Simulation summary

| compound | symmetry | system | functional | remark | conduction band minimum below the vacuum level [eV] | measured |
|---|---|---|---|---|---|---|
| AlSb | F-43m | (110) surface, 13.2 Å film | HSE06 hybrid DFT | - | 3.95 | electron affinity = 3.65 eV (single crystal, (110) face, photoelectric threshold minus gap) |
| ZnCd₂S₂Se (100) surface | I4̄m2 | 4.1 Å film | DFT-LDA | - | 3.98 | - |
| Cd₄S₃Se (112̄0) surface | P3m1 | 4.2 Å film | AM05 | - | 3.53 | - |
| Ge₃N₄ (germanium(IV) nitride) | - | (0001) thin film, about 8 Å thick | DFT (PBEsol) | - | 5.30 | - |
| HfZrSe4 | C2/m | sheet, 1 layer | r2SCAN+rVV10 | - | 5.13 | - |
| WSSe | P3̄m1 | 2D slab, 3 layers | r2SCAN meta-GGA | doubtful | 4.27 | - |
| Zn₃Cd₂Se₄Te (100) surface | Imm2 | 6.3 Å film | LAK | - | 3.78 | - |
| CsI | - | (001) film, about 12 Å thick, with K for the outermost Cs | PBE+D3 | - | 2.13 | - |
| 4H-cadmium(II) iodide | - | 2D slab, 2 layers | PBE+D3(BJ) | - | 3.94 | - |
| SnGeSe4 | - | sheet | PBE+SOC | - | 5.54 | - |
| β-gallium(II) sulfide | - | 2D slab, 3 layers | PBE0@PBE | - | 3.38 | - |
| tetragonal yttrium oxychloride (100) surface | P4/nmm | 5.9 Å film | PBE0@PBE | - | 2.45 | - |
| scheelite-type hafnium germanate (001) surface | - | 5.3 Å film | r2SCAN meta-GGA | - | 3.61 | - |
| Cd₅S₃Se₂ (100) surface | I4̄m2 | 6.3 Å film | DFT-LDA | - | 4.32 | - |
| HfTiO₄ (hafnium titanate) | C2/m | (100) surface, 5.1 Å film | DFT (PBE) | - | 3.23 | - |
| rock-salt PbTe | Fm-3m | (001) surface, 12.9 Å film | vdW-DF-cx | - | 3.62 | PbTe (Fm-3m): electron affinity = 4.6 eV |